MoSi2 (space group I4/mmm), cleavage through a sheet of Ru on Mo sites in the (001) plane, C11b structure, 2.44 Ru per nm² or 1 per 4 primitive cells of the plane, neutral cell, cut between atomic planes 1.33 Å apart, with Si outermost on both sides / r²SCAN+rVV10 on r²SCAN geometries (remark: not checked against measurements) / change in unrelaxed cleavage energy per Ru atom with respect to the pristine crystal -0.77 eV / rigid-block cohesive strength estimated at the separation of maximum traction in r2SCAN 35.8 GPa / estimated change in peak cohesive stress (σ_max − σ_max,pure)/σ_max,pure at the r2SCAN peak-traction opening -1.5 %